Simulation summary

formula, space group, functional, remark, result
tetragonal AgHg2AlSe4, No. 121, HSE06 with spin–orbit coupling, -, "undoped Seebeck coefficient (a, 600 K) -635 μV/K; undoped Seebeck coefficient (a, 900 K) -418 μV/K; undoped Seebeck coefficient (c, 600 K) -587 μV/K; undoped Seebeck coefficient (c, 900 K) -389 μV/K"
rhombohedral TlHoS2, No. 166, r2SCAN with spin–orbit coupling, -, undoped Seebeck coefficient (900 K) 367 μV/K
monoclinic Ca3Ge2P4, No. 14, HSE06 with spin–orbit coupling, -, "undoped Seebeck coefficient (best conducting, 900 K) -411 μV/K; undoped Seebeck coefficient (second, 900 K) -192 μV/K; undoped Seebeck coefficient (third, 900 K) 302 μV/K"
kesterite AZTS, -, r2SCAN with spin–orbit coupling, "The undoped crystal's own electrons and holes change the coefficient by 10 μV/K or more up to 10¹⁸ per cm³ at 900 K, and the second set's often at heavier doping and lower temperature too. Those values hang on the gap, and on giving electrons and holes the same relaxation time. r2SCAN usually makes a gap too narrow. HSE06 gives these bands a gap of 1.63 eV", "undoped Seebeck coefficient (a, 600 K) -572 μV/K; undoped Seebeck coefficient (a, 900 K) -387 μV/K; undoped Seebeck coefficient (c, 600 K) -561 μV/K; undoped Seebeck coefficient (c, 900 K) -402 μV/K"
monoclinic IrSbP, No. 14, HSE06 with spin–orbit coupling, -, undoped Seebeck coefficient (900 K) 429 μV/K
orthorhombic HgZn3Se4, No. 31, r2SCAN with spin–orbit coupling, -, undoped Seebeck coefficient (600 K) -714 μV/K; undoped Seebeck coefficient (900 K) -474 μV/K
orthorhombic InI (indium monoiodide), No. 63, HSE06 with spin–orbit coupling, -, undoped Seebeck coefficient (900 K) -38 μV/K
rhombohedral CuNbN2, No. 166, r2SCAN with spin–orbit coupling, "The undoped crystal's own electrons and holes change the coefficient by 10 μV/K or more up to 10¹⁸ per cm³ at 600 K and up to 10¹⁹ at 900 K, and the second set's often at heavier doping and lower temperature too. Those values hang on the gap, and on giving electrons and holes the same relaxation time. r2SCAN usually makes a gap too narrow. HSE06 gives these bands a gap of 1.12 eV", "undoped Seebeck coefficient (a, 300 K) 69 μV/K; undoped Seebeck coefficient (a, 600 K) 24 μV/K; undoped Seebeck coefficient (a, 900 K) -19 μV/K; undoped Seebeck coefficient (c, 300 K) -238 μV/K; undoped Seebeck coefficient (c, 600 K) -112 μV/K; undoped Seebeck coefficient (c, 900 K) -50 μV/K"
triclinic C6H4CuN5, No. 2, r2SCAN with spin–orbit coupling, "The holes are so heavy that they may hop rather than move in bands, which the calculation assumes", undoped Seebeck coefficient (900 K) -175 μV/K
perovskite calcium metaplumbate, -, HSE06 with spin–orbit coupling, -, "undoped Seebeck coefficient (a, 900 K) -477 μV/K; undoped Seebeck coefficient (b, 900 K) -487 μV/K; undoped Seebeck coefficient (c, 900 K) -542 μV/K"
rhombohedral LaMg3Sb3, No. 148, HSE06 with spin–orbit coupling, -, undoped Seebeck coefficient (600 K) 120 μV/K; undoped Seebeck coefficient (900 K) 75 μV/K
rhombohedral SiP (silicon monophosphide), No. 166, HSE06 with spin–orbit coupling, -, undoped Seebeck coefficient (600 K) -74 μV/K; undoped Seebeck coefficient (900 K) -94 μV/K